Simulation summary

GGA-PBEsol predicts that BeZn3Te4 (P3m1) has a calculated smallest direct gap of 1.558 eV.
HSE gives K2CdSiSe4 (I-42m) (constrained to the Ag2CdSiSe4 lattice) a calculated smallest direct gap of 2.705 eV.
HISS predicts that Ag2SiS3 (Cc) (-3% uniaxial strain parallel to [010]) has a calculated smallest direct gap of 3.114 eV, a strain energy per atom of 3.672 meV/atom and an applied uniaxial stress (σ > 0 for tension) of -1.781 GPa.
PBEsol+U gives MgZn4Se2Te3 (I-4m2) a calculated smallest direct gap of 1.100 eV.
rVV10 predicts that H4GeNCl3 (R3) (at 2 GPa) has a calculated smallest direct gap of 1.257 eV.
PBE0 predicts that CdInPS (R3m) has a calculated smallest direct gap of 2.095 eV.
DD-RSH-CAM gives RbLiGa2S4 (I-4) ((100)-plane biaxial strain: +3%) a calculated smallest direct gap of 4.175 eV.
HSE gives Li2YBiTe4 (P2/m) a calculated smallest direct gap of 2.054 eV.
BLYP predicts that TlScTe2 (R3m) has a calculated smallest direct gap of 0.848 eV.
r2SCAN50 predicts that CaB2SiO6 (R-3) has a calculated smallest direct gap of 11.67 eV.
HSE gives tetragonal scheelite BiVO4 (I41/a) a calculated smallest direct gap of 3.370 eV.
LDA gives AlGa2P2Sb (Cm) (-2% biaxial strain in the (100) plane) a calculated smallest direct gap of 0.510 eV.